[MACE-MPA-0 (machine-learned potential)] In3AuO6 [P-1]: shear modulus (Hill average) = 48.78 GPa, Young's modulus (Hill average) = 130.9 GPa, highest zone-centre vibration of the computed cell = 582.1 cm⁻¹, Poisson's ratio (Hill average) = 0.342, longitudinal speed of sound in a polycrystal = 4.980 km/s, transverse speed of sound in a polycrystal = 2.438 km/s
[EAM (force field)] PtCuPd4Fe2 [Cmmm, no. 65]: shear modulus (Hill average) = 57.38 GPa, Young's modulus (Hill average) = 155.4 GPa, highest zone-centre vibration of the computed cell = 242.8 cm⁻¹, energy of mixing from FePd2Cu and FePd2Pt in the I4/mmm structure = -3.880 meV/atom, Poisson's ratio (Hill average) = 0.355, longitudinal speed of sound in a polycrystal = 4.577 km/s
[DFT (PBEsol)] ordered BaZn1.5Cd0.5O3 [C2, no. 5]: shear modulus (Hill average) = 46.96 GPa, Young's modulus (Hill average) = 123.8 GPa, highest zone-centre vibration of the computed cell = 584.8 cm⁻¹, energy of mixing from BaZn2O3 and BaCd2O3 in the Immm structure = 16.60 meV/atom, Poisson's ratio (Hill average) = 0.318, longitudinal speed of sound in a polycrystal = 5.084 km/s
[PET-MAD-S 1.6 (machine-learned potential)] K4HClBr2 [P2/m, no. 10]: shear modulus (Hill average) = 9.91 GPa, Young's modulus (Hill average) = 24.47 GPa, Poisson's ratio (Hill average) = 0.234, longitudinal speed of sound in a polycrystal = 3.526 km/s, transverse speed of sound in a polycrystal = 2.078 km/s, elastic Debye temperature = 216.2 K
[PET-MAD-S 1.6 (machine-learned potential)] GaAgTa [P4/nmm, no. 129]: shear modulus (Hill average) = 32.97 GPa, Young's modulus (Hill average) = 90.68 GPa, elastic constant C11 = 149.8 GPa, elastic constant C12 = 120.3 GPa, elastic constant C13 = 94.96 GPa, elastic constant C33 = 168.9 GPa
[MACE-MPA-0 (machine-learned potential)] LaNiCuGa [R3m]: shear modulus (Hill average) = 28.53 GPa, Young's modulus (Hill average) = 75.72 GPa, elastic constant C11 = 128.5 GPa, elastic constant C12 = 60.65 GPa, elastic constant C13 = 47.21 GPa, elastic constant C33 = 99.33 GPa
[EAM (force field)] Cu3Ti [Pm-3m, no. 221]: shear modulus (Hill average) = 19.65 GPa, Young's modulus (Hill average) = 54.14 GPa, elastic constant C11 = 78.04 GPa, elastic constant C12 = 71.58 GPa, elastic constant C44 = 51.06 GPa, Poisson's ratio (Hill average) = 0.378
[DFT (PBEsol)] InMg2NaSe3S [Cm, no. 8]: shear modulus (Hill average) = 11.16 GPa, Young's modulus (Hill average) = 30.65 GPa, highest zone-centre vibration of the computed cell = 318.8 cm⁻¹, energy of mixing from NaMg2InSe4 and NaMg2InS4 in the I-42m structure = 1.400 meV/atom, Poisson's ratio (Hill average) = 0.374, longitudinal speed of sound in a polycrystal = 3.981 km/s
[DFT (PBEsol)] ordered InAs0.6Sb0.4 [R3m, no. 160]: shear modulus (Hill average) = 22.16 GPa, Young's modulus (Hill average) = 57.79 GPa, elastic constant C11 = 82.04 GPa, elastic constant C12 = 35.49 GPa, elastic constant C13 = 29.29 GPa, elastic constant C33 = 90.63 GPa
[DFT (PBEsol)] CaNbNO2 [P4mm]: shear modulus (Hill average) = 46.67 GPa, Young's modulus (Hill average) = 121.4 GPa, elastic constant C11 = 255.7 GPa, elastic constant C12 = 63.97 GPa, elastic constant C13 = 87.13 GPa
[MACE-MPA-0 (machine-learned potential)] TaZr2N3 [Immm, no. 71]: shear modulus (Hill average) = 86.68 GPa, Young's modulus (Hill average) = 236.2 GPa, Poisson's ratio (Hill average) = 0.362, longitudinal speed of sound in a polycrystal = 6.485 km/s, transverse speed of sound in a polycrystal = 3.011 km/s, elastic Debye temperature = 444.3 K
[SevenNet-l3i5 (machine-learned potential)] PdMoSe4 [P21/c, no. 14]: shear modulus (Hill average) = 24.29 GPa, Young's modulus (Hill average) = 67.37 GPa, highest zone-centre vibration of the computed cell = 206.3 cm⁻¹, Poisson's ratio (Hill average) = 0.387, longitudinal speed of sound in a polycrystal = 4.312 km/s, transverse speed of sound in a polycrystal = 1.853 km/s